rock-salt TiC (space group Fm-3m)
functional: rSCAN
average DOS within approximately ±0.2 eV of the Fermi level: 0.129 states/eV per atom